Calculated properties

| crystal | space group | system | functional | remark | E_f [eV atom⁻¹] |
|---|---|---|---|---|---|
| NbTe4 | P4/mcc, #124 | - | AM05 | - | -0.31 |
| SrIn5 | Cmmm, #65 | - | r2SCAN+SOC | doubtful: it includes the strain energy of another functional's geometry | -0.27 |
| ordered In0.8Ga0.2As0.8Sb0.2 | I-4m2, #119 | - | mBEEF | doubtful: it includes the strain energy of another functional's geometry | -0.28 |
| Sn2GeSi4C3 | Cm, #8 | - | HSE06 | doubtful: it includes the strain energy of another functional's geometry | 0.36 |
| Sr2Pd3ZnAl2Ga2 | I212121 | - | HSE06 | - | -0.69 |
| RbMnVBr6 | P312, #149 | - | r2SCAN | - | -1.48 |
| MnAg2Au6Cu2 | C2/m, #12 | - | LDA | doubtful: it includes the strain energy of another functional's geometry | 0.04 |
| TiNb2N3 | P-6m2 | - | HSE06 | doubtful: it includes the strain energy of another functional's geometry | -1.35 |
| ordered Mo0.5W0.5O3 | P4mm, #99 | - | PBEsol | - | -2.10 |
| YScIn2N4 | P21/m, #11 | - | r2SCAN | - | -0.97 |
| Zr2TaSe5Te | Cm | sheet, 1 layer | MACE-MPA-0 (machine-learned potential) | doubtful: it includes the strain energy of another functional's geometry | -1.06 |
| LiGaMn2O6 | R3, #146 | - | LAK | doubtful: it includes the strain energy of another functional's geometry | -2.12 |
| TiNb3Mo4 | Pmmm, #47 | - | PBEsol | - | -0.11 |
| ordered CdSe0.5Te0.5 | I-42d, #122 | - | LDA | doubtful: it includes the strain energy of another functional's geometry | -0.42 |
| Ag4Co3IrTe8 | R-3m | - | HSE06 | doubtful: it includes the strain energy of another functional's geometry | -0.18 |
| Ge3SSeTe | Cm, #8 | - | LDA | doubtful: it includes the strain energy of another functional's geometry | -0.19 |